Calculated properties

compound; method; remark; E_bind (energy cost of separating the pair) for neutral defects [eV]
free-standing 2H-MoS2 monolayer containing Fe_Mo beside V_S; rev-vdW-DF2; not checked against measurements; 1.42
Cl_S/V_S complex (vacancy on the opposite side of the layer) in free-standing monolayer 2H-WS2; rev-vdW-DF2; not checked against measurements; 0.58
complex of N_Te and an adjacent in-plane V_Te in a free-standing 2H-phase MoTe2 monolayer; r2SCAN+rVV10; not checked against measurements; 0.13
Mo_Se/V_Se complex (vacancy on the opposite side of the layer) in free-standing monolayer 2H-MoSe2; rev-vdW-DF2; not checked against measurements; 0.68